## gaseous ZrCp2Et2
PBE0-D3(BJ) results
electric dipole moment: 1.34 D
E_HOMO: -6.32 eV
calculated HOMO-LUMO energy gap: 5.18 eV
zero point energy: 780.6 kJ mol⁻¹
S° at T = 298 K: 532 J/(mol K)
calculated harmonic wavenumber of the strongest IR absorption band: 819 cm-1

## gas-phase reaction BiH2(OH) → BiH + H2O
r²SCAN-D4//PBE0-D3(BJ) results
remark: not checked against measurements; the products need a change of spin
ΔH‡_298K for a single step: 145.7 kJ mol⁻¹

## C in Fd-3m, interstitial N, charge 0, spin 1/2, about C2v symmetry, nucleus: C with 4 C at 1.50 to 1.55 Å, 3.54 Å from the atom with the most spin, mean of 4 alike
DD-PBE0 on HSE06 geometries results
isotropic ¹³C hyperfine coupling constant: 9.73 MHz
dipolar ¹³C hyperfine coupling constant T (A∥ = a_iso + 2T): 1.21 MHz
atomic spin population (Voronoi partitioning): 0.008 electrons

## Mo in place of one Ir atom in the top plane of the stepped Ir(211) surface
BEEF-vdW on rescaled rev-vdW-DF2 geometries results
remark: the same calculation in rev-vdW-DF2 missed its lab check on pure metals
Mo-for-Ir substitution energy vs. solid molybdenum and iridium: -0.44 eV
E_seg (vs. equivalent site 4.6 Å deep, negative when this site is preferred): 0.62 eV

## α-cristobalite SiO2(101) at a coverage of 4.9 NH2 nm⁻², band of the umbrella of CH3 bonded to N (3 modes per cell) at the reacting site after the step N-H* + Hf(NEtMe)4 → N-Hf(NEtMe)3* + HNEtMe, cell area 1.6 nm²
r²SCAN+rVV10 results
remark: not checked against measurements; one of several forms of this termination; the product may have lower forms
infrared band strength per cell for out-of-plane polarisation: 0.9 km/mol

## homogeneous gas reaction in which PtCl2(CO) oxidatively adds CH3OH to afford PtH(CH3O)Cl2(CO)
ωB97X-D3(BJ) results
molar activation entropy from infinitely separated reactants along the singlet reaction path at 1 bar and 298 K: -167.7 J/(mol K)
zero-point vibrational energy contribution to the enthalpy of activation from separated reactants along the singlet path: -6.7 kJ mol⁻¹

## TiN (titanium nitride) in No. 225, I bound to the Ti vacancy, I coordinated by 6 N and 4 Ti
r²SCAN results
lowest of the three local vibrational mode energies of I (host atoms fixed): 22 meV
second-lowest of the three local vibrational mode energies of I (host atoms fixed): 22 meV
ħω_max of the three I modes (fixed host): 29 meV

## amorphous indium gallium zinc oxide with an atomic ratio of In:Ga:Zn = 4:1:1, O atom (bonded to 3 In and 1 Ga at 1.98 to 2.29 Å), sample 4, generated by quenching, no defect introduced
r²SCAN results
remark: such values missed their lab check; a learned potential made the glass
¹⁷O C_Q: -1.68 MHz
asymmetry parameter of the nuclear quadrupole interaction: 0.62

## isolated B⁰–Te⁰ atom pair, state: lowest found, energy reference: free atoms
scalar-relativistic Hartree-Fock results
remark: not checked against measurements
interaction energy at a separation of 1 Å: 55.76 eV
interaction energy at a separation of 1.1 Å: 36.65 eV
interaction energy at a separation of 1.2 Å: 23.29 eV
interaction energy at a separation of 1.3 Å: 13.95 eV
interaction energy at a separation of 1.4 Å: 7.556 eV
interaction energy at a separation of 1.5 Å: 3.321 eV

## reactant-side complex (gas-phase oxidative addition, RhCl(CO)2 + CH3OH → RhH(CH3O)Cl(CO)2), singlet spin state
PBE0-D3(BJ)//ωB97X-D3(BJ) results
remark: not checked against measurements
relative enthalpy at 298 K (vs. separated reactants): -113.2 kJ mol⁻¹

## MFM capacitor at V = 0 (film: Pca21 Hf0.5Zr0.5O2 (001), both electrodes: Mo (110)), 8 cation planes thick, ordered alloy, bcc Mo strained to fit the film, abrupt single-domain model, polarization counted from cubic fluorite, with 1/2 O removed and 1/2 F added for each outermost cation at its top interface
r²SCAN+rVV10 results
remark: not checked against measurements
difference in electron barrier height averaged over both contacts (upward minus downward polarisation): 0.10 eV
net energy change on reversing the polarization from down to up: -0.14 J/m^2
voltage on the top electrode that equalizes the depths of the two ferroelectric wells, to first order: 0.13 V

## N_i at the Σ3 (111)[1-10] STGB in CsCl-type NiAl, number of solute atoms per unit GB area = 7.04 nm⁻²
r²SCAN + Landauer transport results
remark: this method missed its lab check on pure metals' clean boundaries; may not be converged
increase in resistance-area product over the clean boundary: 0.318 fΩ m²
ASR (area-specific resistance): 1.02 fΩ m²
mean electron reflectivity: 52.3 %
Landauer conductance per unit cross-sectional area: 0.5143 ×10¹⁵ S/m²

## H-terminated Si(111) (one H per surface Si atom), etch step (*Si)GeH2(OH) → *Si(OH) + GeH2(g) (GeH2 leaving), 1.15 nm² surface cell
HSE06-D3(BJ)//r²SCAN+rVV10 with a ωB97M-V cluster correction results
remark: r2SCAN+rVV10 missed its lab check on desorption
ΔE_rxn (to separated products): 1.48 eV

## TiI4 on fluorinated monoclinic HfO2(-111) with 18.3 F/nm², intact molecule, surface coverage 0.76 nm^-2
ωB97M-V//r²SCAN+rVV10 results
remark: not checked against measurements; the surface is metastable, as it has a lower form; a bond of the surface opens
E_ad (negative values indicate attraction to the surface): -0.78 eV

## bare α-Al2O3(0001), C atom (bonded to 3 H and C; one of 2 alike) of intact adsorbed GaEt3, coverage 0.73 per nm²
HSE06 ΔSCF on r²SCAN+rVV10 geometries results
remark: not checked against measurements; at best metastable, as a reacted form is lower
C 1s core-level shift (CLS) referenced to the C atom with 3 H and one C as neighbors in an isolated GaEt3 molecule: -0.59 eV

## otherwise clean Si0.5Ge0.5(001)-2×1, strained to the lattice of Si (−2.0%), reaction Cl* + H* → HCl(g) (recombinative desorption) at neighbouring atoms of two dimers in one row (Si-Cl and Ge-H), 2.36 nm² cell
r²SCAN+rVV10 results
remark: one random arrangement of the alloy; the saddle may be that of another motion
zero-point correction to the activation barrier: -0.04 eV

## atomic H adsorbed on Al-terminated θ-CuAl2(001) precovered with 10.9 N per nm², surface cell area 1.46 nm²
r²SCAN+rVV10//rev-vdW-DF2 results
remark: the same calculation in rev-vdW-DF2 missed its lab check on clean surfaces; the surface itself rearranges; may include a further rebuilding of the surface
E_form (ref. H2(g)): 0.10 eV
adsorption energy relative to that on the clean surface (positive = destabilized): 0.18 eV

## Si44N62H26 model of a-SiN:H with 20% hydrogen content, reaction Si-H + H2 → Si-H + H2 of one molecule with one Si-H bond, cleavage of one 1.47 Å bond chosen for a low-lying product, between an attacked Si bonded to 1 H and 3 N and a leaving H bonded to 1 Si
PBE0-D3(BJ) on r²SCAN+rVV10 geometries results
remark: barely checked against measurements; the glass is a bond-switching model; other bonds change too; probably about 0.2 eV too low, to judge by coupled cluster on molecules
saddle-point energy (isolated molecule + pristine glass taken as zero): 2.42 eV
activation energy E_a from the lowest-energy pre-reaction state at the bond: 2.60 eV

## MoON* → MoO* + N* on the Mo/N-terminated β-Mo2N(001) surface
optB88-vdW//rev-vdW-DF2 results
remark: the same calculation in rev-vdW-DF2 missed its lab check
energy barrier for the surface reaction from the adsorbed initial state: 1.11 eV

## OH-terminated a-InGaZnO4 with 0.9 HF/nm² adsorbed (rearranged structure), 1.16 nm² surface cell
rev-vdW-DF2//r²SCAN+rVV10 results
remark: one patch of a glass that a learned potential made
vacuum-level shift ΔE_vac from the unmodified surface, with the slab-interior potential as reference: 0.11 eV

## rhodium cluster (n = 2) on a bare RuAl(110) substrate, most favorable adsorption geometry found, cluster unreacted with the surface
GGA-PBEsol results
remark: the same calculation in r2SCAN+rVV10 missed its lab check
−E_form per atom of the adsorbed cluster, relative to isolated adatoms (positive = stable): 0.17 eV
detachment energy of one atom to an isolated adatom: 0.34 eV
E_form per atom (vs. bulk metal): 0.79 eV
cohesive energy per atom of the adsorbed cluster, including its bonding to the surface, vs. free atoms (positive = bound): 5.89 eV

## single Ca adatom on a free-standing pristine GaSe monolayer
r²SCAN+rVV10 results
remark: not checked against measurements
through-plane migration barrier across the sheet from the landing site: 1.45 eV

## the aqueous cleavage of the Si-N bond of Si(NHSiH3)2(NH2)-NHSiH3 (a cluster model of silicon nitride) by HF2⁻, 3 further explicit waters, etchant at 1 mol/L, associative path
ωB97M-V/SMD//B3LYP-D4 results
remark: this method missed its lab check
electronic energy of the pre-reaction complex with respect to the separated reactants: -50.7 kJ mol⁻¹
electronic energy change from the separated reactants to the first transition state (forming the Si-F bond): -43.9 kJ mol⁻¹
electronic energy of adduct IM1 with respect to the separated reactants: -116.4 kJ mol⁻¹
electronic energy of the transition state involving 2 hydrogen transfers (TS2) referenced to the infinitely separated reactants: -31.1 kJ mol⁻¹
E_elec rel. to isolated reactants (2nd intermediate, adduct): -39.2 kJ mol⁻¹
E_elec(TS3, H transfer) − ΣE_elec(isolated reactants): -31.3 kJ mol⁻¹

## Ta2O5 (amorphous), reaction Ta-O + H2O → Ta-OH + H-O of one molecule with one Ta-O bond, one scissile bond of 2.06 Å selected for a low-lying transition state, with 5 O around the target Ta and 2 Ta around the leaving O, whose other bond is at 139° to it
PBE0-D3(BJ) on r²SCAN+rVV10 geometries results
remark: barely checked against measurements; a learned potential made the glass; other bonds change too; probably about 0.2 eV too low, to judge by coupled cluster on molecules; the search is unsure in glasses with a metal; the attacked bond doesn't fully break
saddle-point energy (isolated molecule + pristine glass taken as zero): -0.23 eV